First-principles data

corundum (Al2O3), interstitial H atom next to a substitutional Zn impurity at the Al site, charge +2, spin 1, about C1 symmetry, nucleus: O with 4 Al at 1.87 to 2.02 Å, 2.49 Å from the atom with the most spin by r2SCAN on HSE06 geometries (remark: in a test radical the isotropic part was over 25% off the all-electron value) → a_iso(¹⁷O) -11.9 MHz, A_dip(¹⁷O) (A∥ = A_iso + 2A_dip) -12.5 MHz
rock-salt MgO, substitutional Sc impurity at the Mg site next to a substitutional B impurity at the Mg site, charge +1, spin 1/2, about Cs symmetry, nucleus: O with 1 B at 1.54 Å and 5 Mg at 2.10 to 2.38 Å, 1.54 Å from the atom with the most spin by HSE06 → a_iso(¹⁷O) -66.1 MHz, A_dip(¹⁷O) (A∥ = A_iso + 2A_dip) -6.57 MHz, ¹⁷O nuclear quadrupole coupling e²Qq/h -4.27 MHz, EFG asymmetry (Vxx − Vyy)/Vzz 0.04, spin density integrated over the atom's Voronoi cell 0.047 electrons, s-orbital spin population in the atom's PAW sphere 0.007 electrons
wurtzite ZnO (space group P6_3mc, No. 186), substitutional Te impurity at the O site, charge +1, spin 1/2, about C1 symmetry, nucleus: O with 4 Zn at 1.94 to 2.00 Å, 3.21 Å from the atom with the most spin by DD-PBE0 on HSE06 geometries → a_iso(¹⁷O) -18.2 MHz, A_dip(¹⁷O) (A∥ = A_iso + 2A_dip) -9.92 MHz, ¹⁷O nuclear quadrupole coupling e²Qq/h -1.63 MHz, spin density integrated over the atom's Voronoi cell 0.060 electrons
monoclinic ZrO2 (space group P2_1/c, No. 14), substitutional Pb impurity at the Zr site, charge -1, spin 1/2, about C1 symmetry, nucleus: O with 3 Zr at 2.13 to 2.23 Å and 1 Pb at 2.38 Å, 2.38 Å from the atom with the most spin by HSE06 (remark: this charge is never the stable one) → a_iso(¹⁷O) -33.4 MHz, A_dip(¹⁷O) (A∥ = A_iso + 2A_dip) -10.8 MHz, ¹⁷O nuclear quadrupole coupling e²Qq/h -0.94 MHz, EFG asymmetry (Vxx − Vyy)/Vzz 0.42, spin density integrated over the atom's Voronoi cell 0.072 electrons, s-orbital spin population in the atom's PAW sphere 0.004 electrons